{"formula": "MoTi₃", "sg": "Cmcm", "xc": "r²SCAN", "energy relative to the Immm phase [meV atom⁻¹]": 34.11}